transition-state theory on HSE06-D3(BJ)//r²SCAN+rVV10 run on bare germanium (001) wafer surface, 2×1 reconstructed, reaction Si2H6(g) → Si2H5* + H* (dissociative adsorption; Si2H5 goes to the Ge atom and H to the Si atom) at the two atoms of one dimer (bare Ge and bare Si), 2.56 nm² cell (remark: r2SCAN+rVV10 missed its lab check on barriers) finished: log10 of the rate of crossing the barrier in s⁻¹ (from the gas at 1 Torr, per free site, 300 °C) = 4.3, log10 of the rate of crossing the barrier in s⁻¹ (from the gas at 1 Torr, per free site, 400 °C) = 3.9, log10 of the rate of crossing the barrier in s⁻¹ (from the gas at 1 Torr, per free site, 500 °C) = 3.6, log10 of the rate constant of crossing the barrier in s⁻¹ (from the adsorbed state, 300 °C) = 8.8, log10 of the rate constant of crossing the barrier in s⁻¹ (from the adsorbed state, 400 °C) = 9.3, log10 of the rate constant of crossing the barrier in s⁻¹ (from the adsorbed state, 500 °C) = 9.6
HSE06 run on wurtzite Al0.75Sc0.25N with P on 8.33% of the anion sites, stress-free, one quasi-random Al36Sc12P4N44 cell (remark: the same calculation in r2SCAN+rVV10 missed its lab check) finished: electromechanical coupling kt² = 13.9 %
LAK on r²SCAN geometries run on InGaZnO4 with an amorphous structure, Ga atom (bonded to 6 O; 2.75 Å from the defect) at interstitial H (charge -1; as H on metal; nearest metals In at 1.8 Å, In at 1.8 Å, Ga at 2.7 Å, Ga at 3.1 Å and In at 3.2 Å) (remark: such values missed their lab check; a learned potential made the glass; usually not the lowest form at this charge) finished: quadrupole coupling C_Q of ⁷¹Ga = 12.7 MHz
LAK + Landauer transport run on S at the Σ11 (113)[1-10] STGB of Cu (fcc), substituting for Cu, 1.18 solute atoms per nm² (remark: the same calculation in r2SCAN missed its lab check on pure metals' clean boundaries; may not be converged) finished: specific resistance added to the clean boundary's = 0.184 fΩ m², specific resistance = 0.251 fΩ m², mean electron reflection probability = 22.1 %, Landauer conductance per area = 0.8811 ×10¹⁵ S/m²
r2SCAN run on single hydrogen atom at an oxygen vacancy site in amorphous In-Ga-Zn oxide, cation ratio In:Ga:Zn = 2:3:1 (remark: a learned potential made the glass; not checked against measurements) finished: standard deviation over sites of the reaction energy per H of filling the vacancy from H2 gas (charge 0 when empty and +1 when filled, Fermi level at the conduction band minimum) = 0.37 eV, standard deviation over sites of the reaction energy per H of filling the vacancy from H2 gas (charge +2 when empty and +1 when filled, Fermi level at the conduction band minimum) = 0.54 eV
PBEsol on HSE06 geometries run on HfZrO4 (Pc, No. 7), missing hafnium atom, polar orthorhombic phase, Hf and Zr in alternate (001) planes, charge -3, spin 1/2, about C1 symmetry, nucleus: O with 1 Hf at 2.11 Å, 1 Zr at 2.14 Å and 1 O at 2.20 Å, with the most spin (remark: this charge is never the stable one) finished: isotropic ¹⁷O hyperfine coupling a = -25.3 MHz, axial ¹⁷O hyperfine coupling b (A∥ = a + 2b) = -101 MHz, quadrupole coupling eQVzz/h of ¹⁷O = -10.5 MHz, net spin on the atom (in its Voronoi cell) = 0.676 electrons
RPBE//rev-vdW-DF2 run on the reaction PF3* → PF2* + F* on Al-terminated RuAl(100) (remark: the saddle has no imaginary mode on a rigid slab) finished: energy of the transition state relative to the gas-phase reactant = -1.27 eV
r²SCAN on r²SCAN+rVV10 geometries run on β-Si3N4 (0001) with surface densities of 6.0 nm⁻² for NH2 and 6.0 nm⁻² for NH, Hf atom (in C6H16HfN2; bonded to 2 N, and to 3 N of the surface) of the adsorbed product of the step N-H* + N-Hf(NEtMe)3* → (N)2Hf(NEtMe)2* + HNEtMe (earlier: Hf(NEtMe)4 binds at N-H and loses NEtMe as HNEtMe), coverage 0.67 per nm² (remark: the product may have lower forms) finished: Bader charge of Hf (ground state) = 2.36 e, Bader charge of Hf (with the core hole, counting its charge) = 2.36 e, adsorbate's gain of Bader electrons with the core hole (which overstates the charge transfer) = 0.50
optB88-vdW//rev-vdW-DF2 run on *CO2 → *CO + *O over Mo(321) (remark: not checked against measurements) finished: reaction energy (each species adsorbed separately) = -1.20 eV
r²SCAN-D4/SMD//B3LYP-D4 run on the aqueous cleavage of the Ti-O bond of Ti(OH)3-OTi(OH)3 (a cluster model of TiO2) by Cl⁻, 3 further explicit waters, etchant at 1 mol/L, an alternative to the lowest path found, a path on which the metal first binds the new group (remark: this method missed its lab check; the metal has fewer neighbors than in many solids, so may react far more easily than its film; the metal may hold too few waters; ωB97M-V's barriers on metals are below measured ones; forms with a further bridge, which can be much lower, were left out) finished: Gibbs energy barrier at 25 °C (largest rise from the reactants or any minimum reached first) = 62.4 kJ/mol
non-spin-polarized r²SCAN+rVV10//rev-vdW-DF2 run on *HN(CH3)2 → *N(CH3)2 + *H over Ru(0001) (remark: the same calculation in rev-vdW-DF2 missed its lab check; these minima needn't be the lowest) finished: forward barrier from the local minimum just before the transition state = 1.192 eV, reverse barrier from the local minimum just after the transition state = 0.888 eV
r²SCAN ΔSCF on r²SCAN+rVV10 geometries run on pristine iridium (111) substrate, P atom (in PH2; bonded to 2 H, and to 2 Ir of the surface) of reacted PH3 (split into PH2 (on Ir) and H (on Ir)), coverage 0.98 per nm² (remark: not checked against measurements; other products may be lower) finished: core-level P 2p3/2 binding-energy shift (relative to P bonded to 3 H in gaseous PH3, after adding the adsorbate-free surface's work function) = -1.54 eV, initial-state part of the P 2p3/2 shift (relative to P bonded to 3 H in gaseous PH3, after adding the adsorbate-free surface's work function) = 2.30 eV, final-state (screening) part of the P 2p3/2 shift (relative to P bonded to 3 H in gaseous PH3, after adding the adsorbate-free surface's work function) = -3.84 eV